{"formula": "reaction Ni(tmeda)Cl2(g) + 2/7 O2(g) → Ni(s) + 6/7 tmeda(g) + 2/7 HCN(g) + 4/7 CO(g) + 2 HCl(g)", "case": "tmeda: tetramethylethylenediamine", "xc": "rev-vdW-DF2", "remark": "this method missed its lab check, putting depositions too far uphill", "reaction energy (electronic) [eV]": 0.93, "Gibbs free energy of reaction at 200 °C and 1 bar partial pressure of each gas [eV]": -1.28, "Gibbs free energy of reaction at 300 °C and 1 bar partial pressure of each gas [eV]": -1.67, "Gibbs free energy of reaction at 400 °C and 1 bar partial pressure of each gas [eV]": -2.05}
{"formula": "the reaction 2 Ni(CH2CHCH2)Cp(g) + 7 [Al(CH3)2Cl]2(g) + 17/2 H2(g) → Ni2Al3(s) + 2 Al(CH2CHCH2)(CH3)2(g) + 2 AlCp(g) + 7 Al(CH3)Cl2(g) + 17 CH4(g)", "xc": "r²SCAN+rVV10//rev-vdW-DF2", "remark": "this method missed its lab check, putting depositions too far uphill", "reaction energy (electronic) [eV]": -3.31, "Gibbs free energy of reaction at 200 °C and 1 bar partial pressure of each gas [eV]": -9.12, "Gibbs free energy of reaction at 300 °C and 1 bar partial pressure of each gas [eV]": -10.50, "Gibbs free energy of reaction at 400 °C and 1 bar partial pressure of each gas [eV]": -11.81}
{"formula": "the reaction Ti(C6H6)2(g) + Si2H6(g) → TiSi2(s) + C6H6(g) + 3 C2H2(g) + 3 H2(g)", "xc": "RPBE//rev-vdW-DF2", "remark": "this method missed its lab check, putting depositions too far uphill", "reaction energy (electronic) [eV]": 4.48, "Gibbs free energy of reaction at 200 °C and 1 bar partial pressure of each gas [eV]": 0.83, "Gibbs free energy of reaction at 300 °C and 1 bar partial pressure of each gas [eV]": 0.14, "Gibbs free energy of reaction at 400 °C and 1 bar partial pressure of each gas [eV]": -0.55}
{"formula": "reaction 3 WOF4(g) + 1/2 chd(g) → W(s) + 2 WF6(g) + 3 CO(g) + 2 H2(g)", "case": "chd: 1,3-cyclohexadiene", "xc": "r²SCAN+rVV10//rev-vdW-DF2", "remark": "this method missed its lab check, putting depositions too far uphill", "reaction energy (electronic) [eV]": 5.91, "Gibbs free energy of reaction at 200 °C and 1 bar partial pressure of each gas [eV]": 3.20, "Gibbs free energy of reaction at 300 °C and 1 bar partial pressure of each gas [eV]": 2.74, "Gibbs free energy of reaction at 400 °C and 1 bar partial pressure of each gas [eV]": 2.27}